Calculations on the N_{C}-H_{i} complex in diamond (carbon) (charge +1, spin 1/2, about C3v symmetry, nucleus: C with 4 C at 1.48 to 1.55 Å, 1.48 Å from the atom with the most spin, mean of 3 alike) with hybrid DFT (HSE06) yield a ¹³C hyperfine tensor eigenvalue with the smallest absolute value of -14.5 MHz, a middle principal component of the carbon-13 HFC tensor (ordered by magnitude) of -19.8 MHz, a largest-magnitude principal component of the carbon-13 HFC tensor of -21.6 MHz and a core polarisation term of the ¹³C isotropic HFCC of 0.68 MHz.
Calculations on the P_{Si}-Va_{Si} complex in 4H-carborundum (P63mc, hexagonal) (4H polytype, charge -2, spin 1/2, on the hexagonal site of Si and the quasi-cubic site of Si, about C1 symmetry, nucleus: C with 3 Si at 1.78 to 1.79 Å, 3.38 Å from the atom with the most spin) with hybrid DFT (HSE06) yield a ¹³C hyperfine tensor eigenvalue with the smallest absolute value of 13.4 MHz, a middle principal component of the carbon-13 HFC tensor (ordered by magnitude) of 13.5 MHz, a largest-magnitude principal component of the carbon-13 HFC tensor of 46.5 MHz and a core polarisation term of the ¹³C isotropic HFCC of -12.4 MHz.